DFT results

PBEsol run on γ-tungsten(VI) oxide, (010) plane strained biaxially by +1.5%, remaining dimensions unchanged (remark: doubtful) finished: hole effective mass (harmonic mean over directions) = 1.637 m_e
r2SCAN+D3(BJ) run on C2H8N4O3 (space group P21/c) (remark: doubtful) finished: hole effective mass (harmonic mean over directions) = 5.061 m_e
MS0 run on RbLiHgTe2 (space group I-4m2) finished: hole effective mass (harmonic mean over directions) = 0.288 m_e
r2SCAN run on CsCu2P (space group I41/amd), at 0.5 gigapascals (remark: doubtful) finished: hole effective mass (harmonic mean over directions) = 0.853 m_e
TASK run on FrK2AgAu2Bi2 (space group C2/m) finished: hole effective mass (harmonic mean over directions) = 0.439 m_e, optical transition energy (median) = 3.624 eV
PBEsol run on Ruddlesden-Popper Ba2ZrO4 (space group I4/mmm), [001]–[100] shear strain: +3% (remark: doubtful) finished: hole effective mass (harmonic mean over directions) = 1.532 m_e
mTASK run on carbon diselenide (CSe2) (space group Pnma) finished: hole effective mass (harmonic mean over directions) = 1.337 m_e
GLLB-SC run on SrBi2O6 (space group P-31m), at 7.5 gigapascals finished: hole effective mass (harmonic mean over directions) = 4.122 m_e
PBEsol run on Na2AuCoO4 (space group Pm), biaxial ε∥ = -1%, (100) plane (remark: doubtful) finished: hole effective mass (harmonic mean over directions) = 4.126 m_e
rVV10 run on C13H6F3I2N (space group P212121), at 4 GPa (remark: doubtful: the cell isn't fully relaxed) finished: hole effective mass (harmonic mean over directions) = 1.280 m_e
LDA run on C2H4N2S2 (space group P21/c) (remark: doubtful) finished: hole effective mass (harmonic mean over directions) = 2.553 m_e
r2SCAN+D4 run on In3AlP3As (space group P3m1), biaxial ε∥ = -2.25%, (0001) plane finished: hole effective mass (harmonic mean over directions) = 0.231 m_e, E(ε) − E(0) = 12.63 meV/atom, mean in-plane stress σ∥ (positive = tensile) = -3.672 GPa
HSE06 run on CaCdPH (space group P63mc), biaxial ε∥ = +2%, (0001) plane (remark: doubtful: two programs disagree under PBEsol) finished: hole effective mass (harmonic mean over directions) = 0.928 m_e
HSE06 run on Na2BaSrB2O6 (space group Cm) (remark: doubtful) finished: hole effective mass (harmonic mean over directions) = 2.439 m_e
vdW-DF2 run on Ba2CdF6 (space group I4/mmm) finished: hole effective mass (harmonic mean over directions) = 4.164 m_e
HSE06 run on BaAuF5 (space group P-1) (remark: doubtful) finished: hole effective mass (harmonic mean over directions) = 0.992 m_e
r2SCAN run on Bi2YInO6 (space group Pc), biaxial ε∥ = -1.2%, (001) plane (remark: doubtful) finished: hole effective mass (harmonic mean over directions) = 2.224 m_e
AM05 run on Zn3SSe2 (space group P3m1) finished: hole effective mass (harmonic mean over directions) = 0.325 m_e
PBEsol run on NaBrF2 (space group R-3m), at 15 gigapascals (remark: doubtful) finished: hole effective mass (harmonic mean over directions) = 0.753 m_e
LDA run on MgGeAs2 (space group I-42d), -1.2% biaxial strain in the (100) plane finished: hole effective mass (harmonic mean over directions) = 0.125 m_e
PBEsol run on CsCaBiBr6 (space group P-31c) finished: hole effective mass (harmonic mean over directions) = 7.934 m_e, energy relative to the P312 ordering = -0.062 meV/atom
PBEsol run on In2PbMnCl6 (space group R-3) finished: hole effective mass (harmonic mean over directions) = 0.608 m_e, maximum atom-resolved spin moment = 4.355 μ_B
GLLB-SC run on Li2ZnBr2I2 (space group P1), [010] axis strained uniaxially by -1% finished: hole effective mass (harmonic mean over directions) = 1.323 m_e
r2SCAN-L run on SrPtH4 (space group Immm), +2.25% shear strain between [001] and [100] finished: hole effective mass (harmonic mean over directions) = 0.513 m_e, E(ε) − E(0) = 0.237 meV/atom, shear stress τ = 0.269 GPa